DFT results

HSE06 on r²SCAN geometries run on amorphous InGaZnO4 of low density (5.24 g/cm³), O atom (neighbours Zn at 1.92 Å (which has 4 O), Zn at 1.99 Å (4 O), In at 2.03 Å (4 O), Zn at 2.32 Å (4 O); 3.57 Å from the defect) at an O vacancy holding one H (charge 0; as H on metal; the missing O was bonded to 2 In and 2 Zn; nearest metals In at 1.8 Å, In at 2.2 Å, Zn at 2.3 Å, Zn at 2.5 Å and Ga at 4.0 Å) (remark: not checked against measurements; a learned potential made the glass; this form is never the stable one in HSE06) finished: ¹⁷O isotropic hyperfine coupling constant = -48.4 MHz, principal ¹⁷O hyperfine coupling constant of smallest magnitude = -38.1 MHz, principal value of A(¹⁷O) with the second-largest magnitude = -38.4 MHz, largest-magnitude principal component of the oxygen-17 hyperfine interaction = -68.7 MHz
LAK on r²SCAN geometries run on amorphous Ga-Zn oxide (Ga:Zn = 2:1), O atom (neighbours Ga at 1.81 Å (which has 4 O), Zn at 1.89 Å (3 O), Zn at 1.96 Å (4 O); 3.1 Å from the defect) at an O vacancy (charge +1; the missing O was bonded to 2 Ga and 1 Zn; nearest metals Zn at 1.9 Å, Ga at 2.1 Å, Ga at 2.3 Å, Ga at 3.5 Å and Zn at 3.8 Å) (remark: not checked against measurements; a learned potential made the glass; this form is never the stable one in HSE06) finished: ¹⁷O isotropic hyperfine coupling constant = -55.6 MHz, principal ¹⁷O hyperfine coupling constant of smallest magnitude = -45.8 MHz, principal value of A(¹⁷O) with the second-largest magnitude = -46.1 MHz, largest-magnitude principal component of the oxygen-17 hyperfine interaction = -75.0 MHz